Computed values

r²SCAN gives AgAl12CuPt2Ru2 (space group I4mm) (remark: doubtful: the cell and its end members may not have kept one structure) an energy of mixing from RuPtCuAl6 and RuPtAgAl6 in the P4mm structure of -0.110 meV/atom.

HSE predicts that a (010)-oriented surface of IrLa2MgO6 (space group P21/c) (film thickness 11.2 Å) has an electron affinity of 3.84 eV.

GFN1-xTB (tight binding) gives As replacing Ge (site 3 of 3) in ordered Ge0.75Si0.25 (space group Pmc21) (on 1 of 24 sublattice sites) a theoretical gap between filled and empty levels of 0.000 eV.

HLE17 gives ilmenite-type Cl3MnNa a largest spin moment on one atom of 4.631 μB.

mTASK gives Al replacing Se (site 1 of 2) in epsilon-InSe (on 1 of 16 sublattice sites) (remark: doubtful: the moment doesn't fit the electron count, so bands are partly filled on this k-mesh) a net spin moment of the cell of 0.778 μB and a largest spin moment on one atom of 0.094 μB.

PET-OMat-S (machine-learned potential) gives AgRu3Ti4 (space group Fmmm) a volume of 15.2 Å³/atom.

HSE predicts that B2 IrAl (space group Pm-3m) has a density of states within about 0.4 eV of the Fermi level of 0.184 states/eV per atom.

GGA-PBEsol predicts that PtTa5 (space group C2/m) (remark: without LO-TO splitting) has a highest zone-center phonon frequency of 186 cm-1.

MS-B86bl gives CsAg3Se2 (space group C2/m) (remark: doubtful: it includes the strain energy of another functional's geometry) a formation energy of -0.40 eV/atom.

GGA-PBEsol gives CoMo2Ta6W3 (space group Immm) a density of states within about 0.4 eV of the Fermi level of 0.648 states/eV per atom, a shear modulus (Hill average) of 105.0 GPa, a Young's modulus (Hill average) of 276.6 GPa, a highest zone-centre vibration of the computed cell of 234.8 cm⁻¹, an energy of mixing from Ta6Mo5Co and Ta6W5Co in the Immm structure of 5.476 meV/atom and a Poisson's ratio (Hill average) of 0.317.

r²SCAN gives AgInTe2 (space group P-4m2) a lattice constant a of 4.543 Å and a lattice constant c of 6.595 Å.

r²SCAN predicts that B2CNi2Sc (space group I4/mmm) has a theoretical band gap of 0.00 eV. Measurements on it find a band gap of 0 eV (a metal, no gap).

MS0 predicts that C replacing N (site 3 of 6) in N3TaW2 (space group P3m1) (on 1 of 24 sublattice sites) (remark: doubtful: it includes the strain energy of another functional's geometry) has a substitution energy of 1.47 eV.

r²SCAN gives Y3NiCu2Al3 (space group P-62m) a density of states within about 0.4 eV of the Fermi level of 0.690 states/eV per atom.

r²SCAN+D3(BJ)-ATM+SOC gives Cu replacing Zn in C2Nb4SnZn (space group P-6m2) (on 1 of 4 sublattice sites) (remark: doubtful: it includes the strain energy of another functional's geometry) a substitution energy of 0.73 eV.

LDA gives a nanosheet of MoS2Se2Ta (space group P2/m) (1-layer slab) a density of states within about 0.2 eV of the Fermi level of 0.553 states/eV per atom.

PET-OMat-S (machine-learned potential) predicts that FeRhPd (space group P4/nmm) has a lowest optical phonon at the zone centre (negative if imaginary) of 99.77 cm⁻¹.

HSE gives a (11-20)-oriented surface of ζ-C3V4 (film thickness 5.8 Å) a work function of 3.86 eV.

LDA gives a thin film exposing the (001) face of CoCr3 (approx. thickness: 8 Å, orientation: {110} (parent cubic basis)) (remark: doubtful) a theoretical band gap of 0.00 eV.

GGA-PBEsol predicts that AuMnZn2 (space group I-4m2) has a net magnetic moment of 0.90 μB/atom.

optB86b-vdW gives a nanosheet of MoS2Se2W (space group P2/m) (1-layer slab) (remark: doubtful) an electron affinity of 4.38 eV.

PET-OMat-S (machine-learned potential) gives Mg substituting for Ag in AgInGa5 (space group P4/mmm) (1 in 8) (remark: doubtful: it relaxed to a cell whose proportions differ from the given one's by over 8%) a substitution energy of -0.45 eV.

LDA gives a neutral vanadium vacancy (next to 2 S, 2 Se and 8 V) in S2Se2V5 (space group C2/m) (supercell of 27 atoms) a density of states within about 0.4 eV of the Fermi level of 0.772 states/eV per atom.

HSE gives a thin film exposing the (110) face of AuCuInY (ca. 10 Å thick) a theoretical band gap of 0.00 eV.

rev-vdW-DF2 gives Ag2AuC6Na3 (space group C2/m) (remark: doubtful: it includes the strain energy of another functional's geometry) an energy of mixing from NaAgC2 and NaAuC2 in the P4/mmm structure of -2.257 meV/atom.

r²SCAN predicts that Ir2O7Sc2 (space group Fd-3m) has a density of states within about 0.4 eV of the Fermi level of 0.474 states/eV per atom.

MS-B86bl gives Ru replacing Fe in AuFePd2 (space group P4/mmm) (on 1 of 8 sublattice sites) a density of states within about 0.4 eV of the Fermi level of 0.661 states/eV per atom, a spin polarisation near the Fermi level of -33.50 %, a net spin moment of the cell of 27.39 μB and a largest spin moment on one atom of 3.332 μB.

vdW-DF3-opt1 predicts that the (010) surface of ZnAl3 (space group C2/m) (4.2 Å film) has a work function of 4.45 eV.

GGA-PBEsol gives a (110)-oriented surface of CuMg2Sc2 (space group I4/mmm) (film thickness 9.2 Å) a density of states within about 0.2 eV of the Fermi level of 0.842 states/eV per atom.

GGA-PBEsol gives a neutral Y vacancy in Y2PdGe2 (space group P4/mbm) (30-atom cell, from the pure elements) a formation energy of 3.26 eV.

mBEEF gives a (100)-oriented surface of Ag2Al2Ba (space group I4/mmm) (film thickness 6.7 Å) a work function of 3.12 eV.

r²SCAN+rVV10 gives a neutral Al vacancy (site 3 of 3) in Al8NiZr2 (space group P4/mmm) (44-atom simulation cell, with respect to the elemental phases) (remark: doubtful) a formation energy of 1.50 eV.